Computed values

crystal	space group	method	interband ε2 (3 eV)	interband ε2 (5 eV)
BaMg2Si2	No. 139	r²SCAN	20	6.8
La3Ir3Si	No. 12	r²SCAN	16	8.6
MgHfCo2	No. 225	r²SCAN	13	9.0
Ca5Ga2Ge5	No. 12	r²SCAN	13	7.0